Simulation summary

With DFT-HSE06, we obtain for the O 1s photoelectron line of cubic O3Sc2 [Ia-3] a binding energy relative to the valence band maximum of 526.17 eV.

Calculations on the Se 3d photoelectron line of S2Se [P1] (reference: 2H-NbSe2, in space group 194) with DFT-r2SCAN yield a binding energy relative to the valence band maximum of 54.49 eV, a XPS binding energy shift of 1.39 eV, an initial-state shift of 0.66 eV and a screening correction to the initial-state core-level shift of 0.73 eV.

Calculations on the O 1s photoelectron line of gamma-Bi2O7Sn2 (reference: IrO2, in space group 136) with DFT-r2SCAN yield a binding energy relative to the valence band maximum of 528.01 eV, a XPS binding energy shift of -1.99 eV, an initial-state shift of -3.03 eV and a screening correction to the initial-state core-level shift of 1.04 eV.

With DFT-r2SCAN, we obtain for the In 3d photoelectron line of Ga7InN8 [Cm] (reference: indium, in space group 139) a binding energy relative to the valence band maximum of 442.91 eV, a XPS binding energy shift of -0.99 eV, an initial-state shift of -2.21 eV and a screening correction to the initial-state core-level shift of 1.22 eV.

With DFT-r2SCAN, we obtain for the Sn 3d photoelectron line of Nb2O6Sn [C2/c] (reference: white tin, in space group 141) a binding energy relative to the valence band maximum of 485.13 eV, a XPS binding energy shift of 0.23 eV, an initial-state shift of -1.38 eV and a screening correction to the initial-state core-level shift of 1.61 eV.

With DFT-r2SCAN, we obtain for the P 2p photoelectron line of hexagonal GaP (reference: CoP, in space group 62) a binding energy relative to the valence band maximum of 128.09 eV, a XPS binding energy shift of -1.41 eV, an initial-state shift of -1.93 eV and a screening correction to the initial-state core-level shift of 0.51 eV.

With DFT-HSE06, we obtain for the Ca 2p3/2 photoelectron line of orthorhombic CaMoO3 a binding energy relative to the valence band maximum of 345.04 eV.

Calculations on the Mg 2p3/2 core level of MgS [F-43m] with DFT-HSE06 yield a binding energy relative to the valence band maximum of 48.29 eV.

With DFT-r2SCAN, we obtain for the Al 2p photoelectron line of mullite-type Al4Bi2O9 (reference: aluminium, in space group 225) a binding energy relative to the valence band maximum of 71.83 eV, a XPS binding energy shift of -0.87 eV, an initial-state shift of -3.17 eV and a screening correction to the initial-state core-level shift of 2.30 eV.

Calculations on the Al 2p3/2 photoelectron line of AgAlHg2Se4 [I-42m] with DFT-HSE06 yield a binding energy relative to the valence band maximum of 72.99 eV.

With DFT-r2SCAN, we obtain for the Te 3d photoelectron line of alpha-O2Te (reference: NiTe2, in space group 164) a binding energy relative to the valence band maximum of 574.85 eV, a XPS binding energy shift of 2.23 eV, an initial-state shift of 0.32 eV and a screening correction to the initial-state core-level shift of 1.91 eV.

With DFT-r2SCAN, we obtain for the O 1s photoelectron line of B6HfO18Sr7 [R-3] (reference: IrO2, in space group 136) a binding energy relative to the valence band maximum of 528.83 eV, a XPS binding energy shift of -1.17 eV, an initial-state shift of -3.68 eV and a screening correction to the initial-state core-level shift of 2.51 eV.

With DFT-HSE06, we obtain for the Ag 3d5/2 photoelectron line of AgCs2NbSe4 [Fddd] a binding energy relative to the valence band maximum of 365.43 eV.

Calculations on the O 1s core level of Mo2O3 [R-3c] with DFT-HSE06 yield a binding energy relative to the valence band maximum of 529.33 eV.

Calculations on the In 3d photoelectron line of hexagonal GaInO3 [P63/mmc] (reference: indium, in space group 139) with DFT-r2SCAN yield a binding energy relative to the valence band maximum of 442.46 eV, a XPS binding energy shift of -1.44 eV, an initial-state shift of -3.21 eV and a screening correction to the initial-state core-level shift of 1.77 eV.

Calculations on the W 4f7/2 core level of CaWO4 [I41/a] with DFT-HSE06 yield a binding energy relative to the valence band maximum of 32.06 eV.

With DFT-r2SCAN, we obtain for the O 1s photoelectron line of alpha-OPb (reference: IrO2, in space group 136) a binding energy relative to the valence band maximum of 528.33 eV, a XPS binding energy shift of -1.67 eV, an initial-state shift of -2.26 eV and a screening correction to the initial-state core-level shift of 0.59 eV.

Calculations on the O 1s photoelectron line of rankinite (Ca3O7Si2) (reference: IrO2, in space group 136) with DFT-r2SCAN yield a binding energy relative to the valence band maximum of 528.64 eV, a XPS binding energy shift of -1.36 eV, an initial-state shift of -3.99 eV and a screening correction to the initial-state core-level shift of 2.64 eV.

Calculations on the Cu 2p3/2 photoelectron line of wurtzite-kesterite Cu2S4SiZn with DFT-HSE06 yield a binding energy relative to the valence band maximum of 929.39 eV.

With DFT-HSE06, we obtain for the Te 3d5/2 core level of BaTeF6 [Fdd2] a binding energy relative to the valence band maximum of 571.51 eV.

With DFT-HSE06, we obtain for the Zr 3d5/2 core level of ZrSe3 [Cmcm] a binding energy relative to the valence band maximum of 178.96 eV.

With DFT-HSE06, we obtain for the Ca 2p3/2 photoelectron line of Ca2Ga2O5 [Ima2] a binding energy relative to the valence band maximum of 343.26 eV.

Calculations on the In 3d5/2 photoelectron line of AlInN2 [Pmc21] with DFT-HSE06 yield a binding energy relative to the valence band maximum of 439.98 eV.

With DFT-r2SCAN, we obtain for the Zn 2p photoelectron line of AlAsSZn [R3m] (reference: zinc, in space group 194) a binding energy relative to the valence band maximum of 1021.66 eV, a XPS binding energy shift of -0.14 eV, an initial-state shift of -1.27 eV and a screening correction to the initial-state core-level shift of 1.13 eV.